Simulation summary

In2AlP2Sb (space group P3m1), in the In2AlAs2Sb lattice
functional: PBEsol+D3(BJ)
remark: doubtful
DOS within ~0.2 eV of EF: 0.052 states/eV per atom

AsI3 (space group R-3)
functional: PBEsol+D3(BJ)
electron band mass: 0.68 m_0